SevenNet-l3i5 (machine-learned potential) run on Cu2 Zr3 (I4/mmm) finished: stiffness matrix element C44 = 37.82 GPa, Poisson's ratio νH in the Hill approximation = 0.342, polycrystalline longitudinal sound velocity = 4.325 km s⁻¹, S-wave velocity of the polycrystalline material = 2.118 km s⁻¹, elastic Debye temperature θD = 265.9 K [measured: Cu2 Zr3 (amorphous): Debye temperature = 180 K]
PET-OMAD-S (machine-learned potential) run on Ge1 Na1 P1 (R3m) finished: stiffness matrix element C44 = 16.10 GPa, Poisson's ratio νH in the Hill approximation = 0.228, polycrystalline longitudinal sound velocity = 4.762 km s⁻¹, S-wave velocity of the polycrystalline material = 2.827 km s⁻¹, elastic Debye temperature θD = 335.6 K